First-principles data

Crystal; Symmetry; System; Functional; Remark; Result
alpha-calcium fluoride; -; Bi replacing Ca (Bi_Ca); r2SCAN; -; "nearest-neighbour Bi–F distance, charge state -3 2.40 angstrom; bismuth displacement from the lattice site in the -3 charge state 0.90 angstrom"
single Mo atom adsorbed on the pristine β-Si3N4(0001) surface; -; -; transition-state theory on PBEsol with r2SCAN+rVV10's prefactor; "the same calculation in r2SCAN+rVV10 missed its lab check on barriers; the surface is metastable, as it has a lower form"; "jump rate per path along the easiest diffusion direction at 25 °C 7.8e-40 s⁻¹; jump rate per path along the easiest diffusion direction at 100 °C 1.9e-29 s⁻¹; jump rate per path along the easiest diffusion direction at 250 °C 1.4e-17 s⁻¹; jump rate per path along the easiest diffusion direction at 400 °C 5.2e-11 s⁻¹"
*IrCl3 → *IrCl2 + *Cl on CO*-precovered Ir(111), 7.8 CO* nm⁻²; -; 1.03 nm² cell; r2SCAN+rVV10//rev-vdW-DF2; "the same calculation in rev-vdW-DF2 missed its lab check on clean surfaces' barriers; the layer rearranges into a higher form than its reference, and a lower one may exist"; "reaction barrier measured from the adsorbed reactant 0.51 eV; E_TS − E(gas-phase reactant) -3.29 eV; change in transition-state energy from the clean surface, with both energies relative to the gas 1.37 eV"
platinum; Fm-3m; I in an interstitial position (I_i), most stable site, I taken from I2 gas; RPBE on rescaled r2SCAN geometries; "not checked against measurements; run without spin, though r2SCAN would give the crystal moments; the small cell strains the interstitial, raising its energy"; "dissolution energy neglecting zero-point vibrations 7.11 eV; solution energy including r2SCAN zero-point energy 7.14 eV"
CuAu-I ordered InGaAs2; P-4m2; As on Ga's site, net spin 0 μB at charge +2 and 1 μB at charge +1; HSE06 + one-dimensional multiphonon theory; such values missed their lab check badly, and real capture can be far faster; "direct multiphonon hole capture cross-section at 150 K, charge state +1 2e-18 cm²; direct multiphonon hole capture cross-section at 450 K, charge state +1 4.6e-18 cm²; direct multiphonon rate coefficient for hole capture at T = 300 K into the defect with initial charge q = +1 6.7e-11 cm³/s; E_a(σ_p) near 300 K, q = +1 before capture 0.02 eV"
crystalline Sc(CF3COCHCOCF3)3; -; molecular crystal, space group P-3, 6 formula units per primitive cell, hypothetical packing copied from the Mo analogue; rev-vdW-DF2; "this method missed its lab check on differences between like compounds; melting and decomposition are ignored; this method overstates metal-organics' vapor pressures, on average over tenfold; a very soft mode may overstate the entropy and pressure; this functional's sublimation energies depend on the pseudopotentials"; decimal logarithm of the saturated vapour pressure in Pa at 0 °C -0.9
Sr/Ta co-substituted HfO2 (monoclinic, P21/c) with cation fractions of 3.12% and 6.25%, respectively; -; stress-free, one quasi-random Hf29Ta2SrO64 cell; LDA; -; "orientationally averaged static dielectric constant, clamped cell 18.1; lowest principal static κ at fixed strain 14.6; intermediate principal value of the clamped static dielectric tensor 18.9; maximum principal static dielectric constant, strain-clamped 20.9"
H3PO4-promoted Si–O bond cleavage by water in the titanium silicate cluster Si(OH)3-OTi(OH)3 in aqueous solution; -; 3 further explicit waters, etchant at 1 mol/L, associative path; ωB97M-V/C-PCM//B3LYP-D4; "this method missed its lab check; the change with temperature is unreliable; the metal has fewer neighbors than in many solids, so may react far more easily than its film; the metal may hold too few waters; forms with a further bridge, which can be much lower, were left out"; "common logarithm of the transition-state theory (TST) rate per bond per second in 1 molar etchant at 80 °C 1.4; common logarithm of the transition-state theory (TST) rate per bond per second in 1 molar etchant at 160 °C 3.4"